compound & space group & case & method & remark & isotropic ⁶⁹Ga hyperfine coupling a [MHz] & axial ⁶⁹Ga hyperfine coupling b (A∥ = a + 2b) [MHz] \\
\hline
wurtzite GaN & P63mc & Sc on Ga's site next to a vacancy of Ga, charge 0, spin 3/2, about Cs symmetry, nucleus: Ga with 4 N at 1.92 to 1.95 Å, 1.92 Å from the atom with the most spin, mean of 2 alike & HSE06 hybrid DFT & the isotropic part lacks core polarization & -33.8 & -0.29 \\
zinc-blende GaP & - & O_P-Cd_Ga complex, charge -1, spin 1/2, about C3v symmetry, nucleus: Ga with 4 P at 2.36 to 2.37 Å, 3.99 Å from the atom with the most spin, mean of 3 alike & r²SCAN on HSE06 geometries & this charge is never the stable one; probably depends on the cell's size; rough, as it's sensitive to the k-mesh; the isotropic part lacks core polarization; in a test radical the isotropic part was over 25% off the all-electron value & 30.6 & 1.48 \\